| Crystal | System | Theory | Remark | ω_harm [cm-1] |
|---|---|---|---|---|
| Q³ α-cristobalite SiO2(101) surface (4.9 SiOH nm⁻²) | band of the O-H stretch of weakly hydrogen-bonded OH bonded to Si (the lower in wavenumber of 2 such; one mode per cell) at the reacting site before the step Sn-O-H* + HfCl4 → Sn-O-HfCl3* + HCl (earlier: SnCl4 binds at O-H and loses Cl as HCl, then H2O replaces the grafted group's Cl with OH, releasing HCl (three times)), 1.6 nm² per periodic cell | DFT (PBEsol) | such values missed their lab check in r2SCAN+rVV10 | 3470 |